DFT (PBEsol) run on Ga2PSb (space group R3m), +2.4% biaxial strain in the (0001) plane, other dimensions held finished: elastic strain energy = 12.70 meV per atom, avg. in-plane stress (+ = tension) = 3.313 GPa
PBEsol+D3(BJ) run on B4P3Sb (space group P3m1), under uniaxial strain of -0.5% in the [1-100] direction finished: elastic strain energy = 0.316 meV per atom, uniaxial stress (tension positive) = -1.315 GPa
DFT (PBEsol) run on NaRa2O6Br (space group Fm-3m), -1.5% biaxial strain in the (001) plane finished: elastic strain energy = 3.173 meV per atom, avg. in-plane stress (+ = tension) = -2.438 GPa
MACE-MPA-0 (machine-learned potential) run on hexagonal WC (space group P-6m2), +4.5% shear strain between [0001] and [11-20] finished: elastic strain energy = 14.88 meV per atom, shear stress component = 10.23 GPa